Formula  Space group  System  Theory  Remark  Result  measured
OsCs3O4  I4/mmm, #139  -  r2SCAN  -  near-Fermi-level density of states (DOS, window half-width ≈ 0.2 eV) 0.659 states/eV per atom; electron spin polarization in an energy window around E_F 100 %; max. atomic spin moment m_s 0.668 μ_B  -
Ge3SnC4  Pm, #6  -  WC  -  near-Fermi-level density of states (DOS, window half-width ≈ 0.2 eV) 0.265 states/eV per atom  -
IrBr2I2  Cmmm, #65  -  r2SCAN  -  near-Fermi-level density of states (DOS, window half-width ≈ 0.2 eV) 0.939 states/eV per atom  -
PdMn  P4/mmm, #123  -  LDA  not the ground state  near-Fermi-level density of states (DOS, window half-width ≈ 0.2 eV) 0.691 states/eV per atom; average v_F 4.395 10⁵ m/s; electron spin polarization in an energy window around E_F -52.62 %; max. atomic spin moment m_s 3.637 μ_B  PdMn (CuAuI type, P4/mmm): ordered moment 4.4 μB (for Mn, 298 K, neutron diffraction)
γ-SnCu3  -  12 GPa  AM05  -  near-Fermi-level density of states (DOS, window half-width ≈ 0.2 eV) 0.195 states/eV per atom; average v_F 12.96 10⁵ m/s  -
In2Pb2S3Po2  P-3m1, #164  -  mBEEF  -  near-Fermi-level density of states (DOS, window half-width ≈ 0.2 eV) 0.077 states/eV per atom  -
SnCuCo  I4mm, #107  8 GPa  LDA  -  near-Fermi-level density of states (DOS, window half-width ≈ 0.2 eV) 0.683 states/eV per atom; average v_F 3.642 10⁵ m/s; electron spin polarization in an energy window around E_F -29.68 %; max. atomic spin moment m_s 0.603 μ_B  -
MnSrP  P4/nmm, #129  4.5 GPa  PBEsol  -  near-Fermi-level density of states (DOS, window half-width ≈ 0.2 eV) 0.596 states/eV per atom; electron spin polarization in an energy window around E_F -31.38 %; max. atomic spin moment m_s 1.553 μ_B; E_MCA (positive: easy axis, negative: easy plane) 0.104 meV atom⁻¹; magneto-crystalline anisotropy energy (MAE) per volume (positive values favour an easy axis) 0.847 MJ/m³; orbital part of the moment on the most strongly magnetic element 0.021 μ_B  -
Mg3VNi4  R-3m  -2.4% uniaxial strain along [11-20], other dimensions held  BEEF-vdW  -  near-Fermi-level density of states (DOS, window half-width ≈ 0.2 eV) 0.802 states/eV per atom  -
Fe7Mn  Fm-3m, #225  -  HSE06  -  near-Fermi-level density of states (DOS, window half-width ≈ 0.2 eV) 0.490 states/eV per atom; electron spin polarization in an energy window around E_F -48.71 %; max. atomic spin moment m_s 3.970 μ_B  -
ZrTe  P-6m2, #187  +2.4% uniaxial strain parallel to [11-20]  r2SCAN  -  near-Fermi-level density of states (DOS, window half-width ≈ 0.2 eV) 0.142 states/eV per atom; total energy per atom referenced to zero strain 3.835 meV atom⁻¹; axial stress under uniaxial loading (tensile positive) 2.184 GPa  -
Ga3Co4V  I4/mmm, #139  -  WC  -  near-Fermi-level density of states (DOS, window half-width ≈ 0.2 eV) 0.484 states/eV per atom; electron spin polarization in an energy window around E_F 62.51 %; max. atomic spin moment m_s 0.575 μ_B  -
Cu3Pt2Ir  Pmmm, #47  -  PBEsol+SOC  -  near-Fermi-level density of states (DOS, window half-width ≈ 0.2 eV) 0.715 states/eV per atom  -
Ni3FeS4  P-43m, #215  -  PBEsol+SOC  -  near-Fermi-level density of states (DOS, window half-width ≈ 0.2 eV) 0.582 states/eV per atom; max. atomic spin moment m_s 0.647 μ_B; magnitude of the largest atomic orbital magnetic moment 0.009 μ_B  -
Mn2Zr2CSn2  I4/mmm, #139  -  HSE06  -  near-Fermi-level density of states (DOS, window half-width ≈ 0.2 eV) 0.323 states/eV per atom; electron spin polarization in an energy window around E_F -44.07 %; max. atomic spin moment m_s 3.508 μ_B  -
Al2CuIr  Cmme, #67  -  N12  -  near-Fermi-level density of states (DOS, window half-width ≈ 0.2 eV) 0.078 states/eV per atom  -